DFT results

Si: silicon with 1 In and 2 Si added, in charge state +2, structure 990dc6 | PBEsol | energy relative to the initial configuration -1.05 eV